First-principles data

| Formula | Symmetry | System | Theory | Remark | Result |
|---|---|---|---|---|---|
| zinc-blende carborundum | - | substitutional cobalt impurity at the silicon site, net spin 3 μB at charge 0 and 4 μB at charge -1, in a metastable form at charge 0 | DD-r²SCAN | the spin is unsure; such values missed their lab check | Eem for electron capture at q = 0 (vertical, if radiative) 1.19 eV; vertical photoionization energy for electron emission from charge state -1 1.80 eV; vertical emission energy for radiative capture of a hole by the defect in charge state -1 0.80 eV; vertical optical ionization energy, hole to the valence band, initial charge state 0 1.41 eV |
| P substituted at the W position in non-crystalline Ru46W28N26 | - | mean over sites | r2SCAN meta-GGA | a learned potential made the glass | P Bader charge 1.05 e; Bader atomic volume of P 9.9 Å³; m_P 0 μ_B; distance from P to its nearest neighbor 1.71 Å |
| luzonite Ga3AlAs4 | P-43m | Au on Al's site, an ordered alloy, in the growth that favours it most, with chemical potentials relative to the elements of 0 eV for Au and -1.17 eV for Al | r²SCAN with HSE06 band edges | the defect may not keep this charge in a larger cell; not checked against measurements | formation energy (charge +2, Fermi level at VBM) 2.39 eV |
| a-In–Ga–Zn–O with cation ratio In:Ga:Zn = 1:4:1 | - | In atom (neighbours O at 2.04, 2.15, 2.17, 2.19, 2.22 and 2.35 Å; nearest metal Ga at 2.99 Å), defect-free, quenched sample 6 | HSE06 ΔSCF on r²SCAN geometries | not checked against measurements; a learned potential made the glass | In 3d chemical shift in binding energy, referenced to the average of all In sites in the defect-free film -0.39 eV |
| wurtzite AlN | P63mc | Re on Al's site, charge +2, 2 unpaired electrons | r²SCAN + T-matrix | not checked against measurements; the defect's scattering is probably a little low; a charged defect's resonance can depend on the cell's size; leaves out scattering by the defect's spin or reorientation | lowest resonance frequency in phonon scattering from the phase shifts, including broad resonances 2.5 THz |
| zinc blende Al0.67Sc0.33N with C on 2.08% of the anion sites and O on 2.08% of the anion sites | - | stress-free, one quasi-random Al32Sc16CN46O cell | HSE06 on r²SCAN+rVV10 geometries | this method missed its lab check | calculated band gap Eg (counting any defect levels) 3.24 eV |
| initially adsorbate-free TiN(100) slab with O added at an areal density of 8.4 nm⁻² | - | recoil ejection of TiO from the surface, kick along the outward normal to the group TiO as a whole with ligands that it shared with its neighbours, which has 1 Ti-N, 3 Ti-O and 1 O-Ti bonds to the surface and whose Ti lies 0.25 Å below the highest atom, 0.71 nm² cell at 0 K | r2SCAN meta-GGA | not checked against measurements | unrelaxed removal energy of neutral TiO (all atoms fixed) 15.69 eV |
| a-In–Ga–Zn–O with cation ratio In:Ga:Zn = 2:1:2 | - | O atom (bonded to 2 Ga and 2 Zn; 2.88 Å from the defect) at an O vacancy holding one H (charge +1; as H on metal; the missing O was bonded to 1 In, 1 Ga and 1 Zn; nearest metals Ga at 1.9 Å, Zn at 2.2 Å, Zn at 2.7 Å, In at 3.0 Å and Ga at 3.7 Å) | HSE06 on r²SCAN geometries | such values missed their lab check; a learned potential made the glass | ¹⁷O quadrupolar coupling constant C_Q -3.74 MHz |